| Formula | Space group | Functional | Remark | Formation energy referenced to the I4/m phases of Nb$_4$N$_5$ and Nb$_4$C$_5$ [meV atom⁻¹] |
|---|---|---|---|---|
| monoclinic Nb$_4$C$_3$N$_2$ | No. 12 | RPBE | doubtful: it includes the strain energy of another functional's geometry | -11.61 |